- (101) face of α-cristobalite SiO₂ carrying 4.9 NH₂ per nm², etch step (*O)3Si(NH2) + HCl(g) → (*O)3SiCl + NH3(g) (HCl replacing NH2), lateral cell size: 1.63 nm²: HSE06-D3(BJ)//r2SCAN+rVV10 (remark: r2SCAN+rVV10 missed its lab check on barriers; a higher saddle may lie on the way; a lower path may exist; a proton is already shared or passed in the adsorbed state; the saddle covers only a later part of the step; the surface is metastable, as it has a lower form) E_a (from the adsorbed state) 1.23 eV